Calculated properties

| Formula | Space group | Theory | Result |
|---|---|---|---|
| VSb2 | Fddd | r²SCAN | ωp 1.37 eV; rms Fermi velocity ⟨v_F²⟩^(1/2) 2.14 ×10⁵ m/s; ρλ 62.3 ×10⁻¹⁶ Ω m²; lowest plasma frequency ωp 0.71 eV; largest principal value of ωp 1.70 eV; resistivity–mean free path product along the best axis 42.0 ×10⁻¹⁶ Ω m² |
| Ag2In3Sn4 | C2/m | r²SCAN | ωp 6.32 eV; rms Fermi velocity ⟨v_F²⟩^(1/2) 9.50 ×10⁵ m/s; ρλ 12.3 ×10⁻¹⁶ Ω m²; lowest plasma frequency ωp 5.67 eV; largest principal value of ωp 6.97 eV; resistivity–mean free path product along the best axis 10.5 ×10⁻¹⁶ Ω m² |
| Pd4Pt3Ag2 | C2/m | r²SCAN | ωp 4.91 eV; rms Fermi velocity ⟨v_F²⟩^(1/2) 3.29 ×10⁵ m/s; ρλ 7.89 ×10⁻¹⁶ Ω m²; lowest plasma frequency ωp 3.47 eV; largest principal value of ωp 6.11 eV; resistivity–mean free path product along the best axis 5.28 ×10⁻¹⁶ Ω m² |
| Pd2Pt3Zn4 | P-3m1 | r²SCAN | ωp 5.42 eV; rms Fermi velocity ⟨v_F²⟩^(1/2) 8.06 ×10⁵ m/s; ρλ 14.0 ×10⁻¹⁶ Ω m²; lowest plasma frequency ωp 4.58 eV; largest principal value of ωp 5.80 eV; resistivity–mean free path product along the best axis 12.5 ×10⁻¹⁶ Ω m² |
| W6Mn6C | Fd-3m | r²SCAN | ωp 1.71 eV; rms Fermi velocity ⟨v_F²⟩^(1/2) 1.54 ×10⁵ m/s; ρλ 28.4 ×10⁻¹⁶ Ω m² |
| Sc6Rh2O | P21/c | r²SCAN | ωp 1.64 eV; rms Fermi velocity ⟨v_F²⟩^(1/2) 1.63 ×10⁵ m/s; ρλ 33.1 ×10⁻¹⁶ Ω m²; lowest plasma frequency ωp 1.29 eV; largest principal value of ωp 1.81 eV; resistivity–mean free path product along the best axis 27.8 ×10⁻¹⁶ Ω m² |
| Sr2RhAs2 | C2/m | r2SCAN+rVV10 | ωp 2.92 eV; rms Fermi velocity ⟨v_F²⟩^(1/2) 3.92 ×10⁵ m/s; ρλ 24.5 ×10⁻¹⁶ Ω m²; lowest plasma frequency ωp 1.48 eV; largest principal value of ωp 4.38 eV; resistivity–mean free path product along the best axis 11.5 ×10⁻¹⁶ Ω m² |
| CuSn4S8 | F-43m | r²SCAN | ωp 2.63 eV; rms Fermi velocity ⟨v_F²⟩^(1/2) 5.13 ×10⁵ m/s; ρλ 36.5 ×10⁻¹⁶ Ω m² |
| AuSb5 | C2/m | r2SCAN+rVV10 | ωp 7.50 eV; rms Fermi velocity ⟨v_F²⟩^(1/2) 11.8 ×10⁵ m/s; ρλ 11.0 ×10⁻¹⁶ Ω m²; lowest plasma frequency ωp 6.70 eV; largest principal value of ωp 7.93 eV; resistivity–mean free path product along the best axis 10.3 ×10⁻¹⁶ Ω m² |
| MgAg5Zn2Ga | Cmc21 | r²SCAN | ωp 6.05 eV; rms Fermi velocity ⟨v_F²⟩^(1/2) 9.03 ×10⁵ m/s; ρλ 13.3 ×10⁻¹⁶ Ω m²; lowest plasma frequency ωp 5.78 eV; largest principal value of ωp 6.44 eV; resistivity–mean free path product along the best axis 12.0 ×10⁻¹⁶ Ω m² |
| GdIn | P4/mmm | r²SCAN | ωp 3.76 eV; rms Fermi velocity ⟨v_F²⟩^(1/2) 4.85 ×10⁵ m/s; ρλ 19.4 ×10⁻¹⁶ Ω m²; lowest plasma frequency ωp 2.41 eV; largest principal value of ωp 4.28 eV; resistivity–mean free path product along the best axis 15.3 ×10⁻¹⁶ Ω m² |
| YTi2Si4 | Immm | r²SCAN | ωp 3.17 eV; rms Fermi velocity ⟨v_F²⟩^(1/2) 3.66 ×10⁵ m/s; ρλ 20.0 ×10⁻¹⁶ Ω m²; lowest plasma frequency ωp 2.76 eV; largest principal value of ωp 3.68 eV; resistivity–mean free path product along the best axis 15.4 ×10⁻¹⁶ Ω m² |
| ScNiCuIn | F-43m | r²SCAN | ωp 4.82 eV; rms Fermi velocity ⟨v_F²⟩^(1/2) 4.95 ×10⁵ m/s; ρλ 10.8 ×10⁻¹⁶ Ω m² |
| Pd3Zn10 | Cm | r²SCAN | ωp 4.88 eV; rms Fermi velocity ⟨v_F²⟩^(1/2) 6.90 ×10⁵ m/s; ρλ 15.2 ×10⁻¹⁶ Ω m²; lowest plasma frequency ωp 4.62 eV; largest principal value of ωp 5.20 eV; resistivity–mean free path product along the best axis 14.1 ×10⁻¹⁶ Ω m² |
| ordered Ba0.5Ca0.5Mg | P4/mmm | r²SCAN | ωp 3.81 eV; rms Fermi velocity ⟨v_F²⟩^(1/2) 5.12 ×10⁵ m/s; ρλ 18.7 ×10⁻¹⁶ Ω m²; lowest plasma frequency ωp 3.48 eV; largest principal value of ωp 3.96 eV; resistivity–mean free path product along the best axis 17.8 ×10⁻¹⁶ Ω m² |
| Zr2TiPd | P4/mmm | r²SCAN | ωp 2.98 eV; rms Fermi velocity ⟨v_F²⟩^(1/2) 2.87 ×10⁵ m/s; ρλ 17.6 ×10⁻¹⁶ Ω m²; lowest plasma frequency ωp 2.91 eV; largest principal value of ωp 3.01 eV; resistivity–mean free path product along the best axis 16.8 ×10⁻¹⁶ Ω m² |
| SrYCu2 | P4/mmm | r²SCAN | ωp 4.64 eV; rms Fermi velocity ⟨v_F²⟩^(1/2) 4.61 ×10⁵ m/s; ρλ 11.1 ×10⁻¹⁶ Ω m²; lowest plasma frequency ωp 4.02 eV; largest principal value of ωp 4.93 eV; resistivity–mean free path product along the best axis 9.98 ×10⁻¹⁶ Ω m² |
| Ru4Rh2Pt3 | C2/m | r²SCAN | ωp 5.52 eV; rms Fermi velocity ⟨v_F²⟩^(1/2) 4.12 ×10⁵ m/s; ρλ 7.30 ×10⁻¹⁶ Ω m²; lowest plasma frequency ωp 5.27 eV; largest principal value of ωp 5.77 eV; resistivity–mean free path product along the best axis 6.69 ×10⁻¹⁶ Ω m² |
| HfNiCuIn | F-43m | r²SCAN | ωp 3.92 eV; rms Fermi velocity ⟨v_F²⟩^(1/2) 4.98 ×10⁵ m/s; ρλ 16.3 ×10⁻¹⁶ Ω m² |
| Y5Ru2In | I4/mcm | r²SCAN | ωp 2.32 eV; rms Fermi velocity ⟨v_F²⟩^(1/2) 2.79 ×10⁵ m/s; ρλ 27.0 ×10⁻¹⁶ Ω m²; lowest plasma frequency ωp 2.16 eV; largest principal value of ωp 2.40 eV; resistivity–mean free path product along the best axis 26.0 ×10⁻¹⁶ Ω m² |
| MnPd5Au6 | Cmmm | r²SCAN | ωp 5.62 eV; rms Fermi velocity ⟨v_F²⟩^(1/2) 7.05 ×10⁵ m/s; ρλ 12.1 ×10⁻¹⁶ Ω m²; lowest plasma frequency ωp 4.99 eV; largest principal value of ωp 5.95 eV; resistivity–mean free path product along the best axis 10.8 ×10⁻¹⁶ Ω m² |
| RuPtCuSi | F-43m | r²SCAN | ωp 5.63 eV; rms Fermi velocity ⟨v_F²⟩^(1/2) 6.93 ×10⁵ m/s; ρλ 11.2 ×10⁻¹⁶ Ω m² |
| VFe4 | I4/m | r²SCAN | ωp 4.37 eV; rms Fermi velocity ⟨v_F²⟩^(1/2) 4.54 ×10⁵ m/s; ρλ 12.6 ×10⁻¹⁶ Ω m²; lowest plasma frequency ωp 3.97 eV; largest principal value of ωp 4.56 eV; resistivity–mean free path product along the best axis 11.7 ×10⁻¹⁶ Ω m² |
| CaYCu2 | Fm-3m | r²SCAN | ωp 5.55 eV; rms Fermi velocity ⟨v_F²⟩^(1/2) 5.71 ×10⁵ m/s; ρλ 9.65 ×10⁻¹⁶ Ω m² |